First-principles data

β-Si3N4, initial symmetry P63/m | PBE+D3(BJ) (remark: doubtful: it includes the strain energy of another functional's geometry) | ΔE (vs. P31c phase): -3.50 meV/atom